- CdZnSe2 in I-42d, Eu on Cd's site, in the growth that favours it most: r2SCAN+rVV10 with HSE06 band edges defect formation energy with E_F halfway between the VBM and CBM 1.28 eV
- In6Se7 in P21/m, P on Se's site, site 2e at 0.24 0.25 0.23, in the growth that favours it most: r2SCAN+rVV10 with HSE06 band edges defect formation energy with E_F halfway between the VBM and CBM 0.60 eV